When amorphous Cu66Si34 is calculated with DFT-r2SCAN (remark: a learned potential made the glass; some cells are partly ordered; this method failed its lab check), the total thermal conductivity κ<sub>tot</sub> at 100 K is 2.60 W/(m K), the total thermal conductivity κ<sub>tot</sub> at 150 K is 3.70 W/(m K), the total thermal conductivity κ<sub>tot</sub> at 200 K is 4.71 W/(m K), the total thermal conductivity κ<sub>tot</sub> at 250 K is 5.68 W/(m K), the total thermal conductivity κ<sub>tot</sub> at 400 K is 8.42 W/(m K) and the total thermal conductivity κ<sub>tot</sub> at 500 K is 10.2 W/(m K).

We ran r2SCAN+rVV10 on amorphous Si23Te77 (remark: a learned potential made the glass; this method failed its lab check; its conductivities tend to be low) and found that its k<sub>AF</sub> (T = 600 K) is 0.114 W/(m K).

We ran r2SCAN with HSE06's shift on amorphous Si63Zn37 oxide (remark: a learned potential made the glass) and found that its calculated Tauc gap is 4.683 eV and its refractive index n at λ = 633 nm is 1.598.

We ran r2SCAN+rVV10 on amorphous Si82Na12Ca6 oxide (remark: a learned potential made the glass) and found that its Cahill minimum lattice thermal conductivity at 300 K is 1.0 W/(m K), its Cahill-Pohl lower limit to the thermal conductivity at high T is 1.1 W/(m K), its longitudinal wave velocity is 5.59 km s⁻¹ and its shear wave speed is 3.29 km s⁻¹.

When amorphous Al<sub>13.3</sub>Zr<sub>11.5</sub>Hf<sub>8.1</sub>La<sub>4.1</sub>O<sub>58.6</sub>N<sub>4.4</sub> is calculated with DFT-r2SCAN (remark: a learned potential made the glass), the static dielectric constant is 17.192.

When amorphous Ta-Cu-Ir-Pt (23 at.% Cu, 8 at.% Ir and 7 at.% Pt, balance Ta) is calculated with DFT-r2SCAN (remark: a learned potential made the glass; some cells are partly ordered; this method failed its lab check), the total thermal conductivity (300 K) is 5.05 W/(m K), the κ<sub>e</sub> at 300 K is 4.53 W/(m K) and the lattice thermal conductivity at 300 K is 0.52 W/(m K).

When arsenic substituting for silicon in amorphous Si<sub>2</sub>N<sub>2</sub>O is calculated with DFT-HSE06 (remark: this method missed its lab check in oxides; a learned potential made the glass), the standard deviation of the site distribution of vertical levels for the +1 to 0 transition, referenced to the valence band top is 0.43 eV, the standard deviation of the site distribution of vertical levels for the 0 to +1 transition, referenced to the valence band top is 0.41 eV and the standard deviation of the site distribution of vertical levels for the 0 to -1 transition, referenced to the valence band top is 0.41 eV.

When amorphous Fe-B-Co (35 at.% B and 25 at.% Co, balance Fe) is calculated with DFT-r2SCAN (remark: a learned potential made the glass), the dens. is 7.352 g/cm^3, the average coordination number Z is 11.755, the average bond distance is 2.358 angstrom and the formation energy is -0.046 eV atom⁻¹.